First-principles data

compound & case & functional & remark & Ni 2p3/2 chemical shift referenced to the substrate's own Ni 2p3/2 line [eV] & Ni 2p3/2 core-level shift excluding final-state screening, relative to the same line of the substrate [eV] & final-state contribution to the Ni 2p3/2 core-level shift relative to the substrate peak [eV] \\
\hline
pristine (010) facet of Pnma NiSi (smallest lattice constant b) & surface Ni atom (bonded to 4 Si, and to C and Al of the adsorbate; 0.3 Å above the adsorbate-free surface's top heavy atom) beside intact adsorbed AlMe2(OiPr), areal coverage of 0.44 per square nanometer & r2SCAN ΔSCF on r2SCAN+rVV10 geometries & its lab check passed, but had no case like this; the thin slab distorts; the surface is metastable, as it has a lower form; at best metastable, as a reacted form is lower & -0.84 & -0.79 & -0.05 \\